DFT results

| Compound | Symmetry | Case | Method | Result |
|---|---|---|---|---|
| Ag2Bi3 | P-3m1 | - | PBE+D3(BJ) | lowest zone-center optical phonon frequency (negative if imaginary) 46.32 1/cm |
| Ge3C | P3m1 | - | r2SCAN meta-GGA | lowest zone-center optical phonon frequency (negative if imaginary) 74.21 1/cm |
| C3NTi4 | Pm-3m | +3% uniaxial strain along [001], other dimensions held | PET-MAD-S 1.6 (machine-learned potential) | lowest zone-center optical phonon frequency (negative if imaginary) 219.0 1/cm |
| AgCo5Cu2 | Pm | - | MACE-MPA-0 (machine-learned potential) | lowest zone-center optical phonon frequency (negative if imaginary) 77.50 1/cm |
| InN | - | - | DFT (PBE) | lowest zone-center optical phonon frequency (negative if imaginary) 83.86 1/cm |
| O2PbSn | P4mm | -1.5% biaxial strain in the (001) plane | r2SCAN+rVV10 | lowest zone-center optical phonon frequency (negative if imaginary) 103.8 1/cm |
| Al5As3InP3 | Cm | - | PET-MAD-S 1.6 (machine-learned potential) | lowest zone-center optical phonon frequency (negative if imaginary) 52.24 1/cm |
| ordered Sn0.25Ge0.75 | P3m1 | - | GFN1-xTB (tight binding) | lowest zone-center optical phonon frequency (negative if imaginary) 28.70 1/cm |
| N2SiZn | R3m | - | DFT (PBE) | lowest zone-center optical phonon frequency (negative if imaginary) 164.3 1/cm |
| L10 FePt | P4/mmm | - | MACE-MPA-0 (machine-learned potential) | lowest zone-center optical phonon frequency (negative if imaginary) 146.1 1/cm |
| Ga2TeSe | P-6m2 | - | SevenNet-0+D3(BJ) (machine-learned potential) | lowest zone-center optical phonon frequency (negative if imaginary) 17.07 1/cm |
| Mg8S3Se3Te2 | P3m1 | - | DFT-LDA | lowest zone-center optical phonon frequency (negative if imaginary) 20.73 1/cm |
| AgTi2 | I4/mmm | - | DFT-LDA | lowest zone-center optical phonon frequency (negative if imaginary) 131.0 1/cm |
| O8VWZr2 | Cmmm | - | SevenNet-l3i5 (machine-learned potential) | lowest zone-center optical phonon frequency (negative if imaginary) -100.5 1/cm |
| BaCaOS | Cmcm | - | r2SCAN meta-GGA | lowest zone-center optical phonon frequency (negative if imaginary) -88.81 1/cm; average electronic part of the relative permittivity 4.215; polarization-averaged long-wavelength refractive index 2.053 |
| rhombohedral LaGaO3 | R-3c | - | DFT (PBE) | lowest zone-center optical phonon frequency (negative if imaginary) 24.11 1/cm |